Simulation summary

## cubic CuCr4GeS8 in F-43m, #216
r²SCAN results
shear modulus: 36.1 GPa
Young's modulus: 95.0 GPa
Poisson ratio: 0.31
density: 4.00 g/cm³
hydrostatic bulk modulus: 85.0 GPa
universal anisotropy index: 0.01

## orthorhombic Hf3NbIn2 in Cmmm, #65
r²SCAN results
shear modulus: 51.6 GPa
Young's modulus: 135 GPa
Poisson ratio: 0.31
density: 11.4 g/cm³
hydrostatic bulk modulus: 119 GPa
universal anisotropy index: 1.3